DFT results

| formula | space group | case | functional | remark | result |
|---|---|---|---|---|---|
| B20 iron monosilicide | - | Fe-site Sn, with 12.5% tin | PBEsol | - | total spin moment per cell 1.935 Bohr magnetons; maximum site-projected spin moment 0.438 Bohr magnetons |
| B₂S₄Sr | #148 | S-site As (2-fold site), site fraction 1/24 | TASK | - | total spin moment per cell 1.014 Bohr magnetons; maximum site-projected spin moment 0.358 Bohr magnetons |
| AlMnS₄Y | #74 | Al-site Ga, site fraction 1/4 | r²SCAN | not the ground state | total spin moment per cell 19.98 Bohr magnetons; maximum site-projected spin moment 4.497 Bohr magnetons |
| 2H-copper(I) aluminate | #194 | Al-site Ru, with 5.56% ruthenium | r²SCAN+rVV10 | - | total spin moment per cell 1 Bohr magnetons; maximum site-projected spin moment 0.686 Bohr magnetons |
| cubic lanthanum(III) oxide | - | neutral vacant La site (site 2 of 2), 40-atom supercell | PBEsol | - | total spin moment per cell 3 Bohr magnetons; maximum site-projected spin moment 0.152 Bohr magnetons |
| Y2SSe2 | Cmcm | neutral Y vacancy (6-fold site), 30-atom cell | r²SCAN+D3(BJ) | doubtful | total spin moment per cell 0.111 Bohr magnetons; maximum site-projected spin moment 0.018 Bohr magnetons |
| zinc-blende GaAs | F-43m | Sb substituting for Ga, 12.5% Sb | PBEsol | doubtful | total spin moment per cell 0.216 Bohr magnetons; maximum site-projected spin moment 0.040 Bohr magnetons |
| Ag₂Cl₅Mn | #1 | neutral Mn on the Ag site (4-fold site), 32-atom supercell | LDA | - | total spin moment per cell 22 Bohr magnetons; maximum site-projected spin moment 4.720 Bohr magnetons |
| CdHgSe₃Zn | #1 | neutral vacant Zn site (site 1 of 2), 24-atom supercell | PBEsol | doubtful | total spin moment per cell 0.443 Bohr magnetons; maximum site-projected spin moment 0.047 Bohr magnetons |
| Al₅N₆Sc | #157 | neutral vacant Al site (site 1 of 2), 36-atom supercell | HLE17 | - | total spin moment per cell 3 Bohr magnetons; maximum site-projected spin moment 0.630 Bohr magnetons |
| ordered In₀.₇₅Al₀.₂₅As | #160 | neutral As self-interstitial, 48-atom supercell | LDA | doubtful | total spin moment per cell 0.487 Bohr magnetons; maximum site-projected spin moment 0.052 Bohr magnetons |
| PRbS₃ | #71 | neutral vacant P site, 40-atom supercell | PBEsol | - | total spin moment per cell 1 Bohr magnetons; maximum site-projected spin moment 0.193 Bohr magnetons |
| F₂Mn₂OSe₂Sr₂ | #139 | Se-site As, site fraction 1/8 | r²SCAN+rVV10 | doubtful | total spin moment per cell 0.000 Bohr magnetons; maximum site-projected spin moment 4.060 Bohr magnetons |
| CaLa₂O₆Ru | #14 | Ca-site Ag, site fraction 1/4 | r²SCAN+D3(BJ)-ATM | - | total spin moment per cell 9 Bohr magnetons; maximum site-projected spin moment 1.488 Bohr magnetons |
| B8 magnesium telluride | - | Te-site Ge, with 6.25% germanium | WC | - | total spin moment per cell 1.958 Bohr magnetons; maximum site-projected spin moment 0.238 Bohr magnetons |
| orthorhombic barium disilicide | #62 | Ba-site Ti (9-fold site), site fraction 1/8 | r²SCAN+SOC | - | total spin moment per cell 1.997 Bohr magnetons; maximum site-projected spin moment 1.524 Bohr magnetons; largest orbital moment magnitude on any atom 0.029 Bohr magnetons |